Task: estimate the B3LYP-D4/C-PCM with 12 explicit outer waters result for aqueous [Zr(OH)2(H2O)6]²⁺ (dodecahedral, singlet).
Answer: mean Zr–O(hydroxo) distance 2.070 Å, mean Zr–O(aqua) distance 2.302 Å, mean H-bond count with outer waters (solute as donor) 11 and mean H-bond count with outer waters (solute as acceptor) 3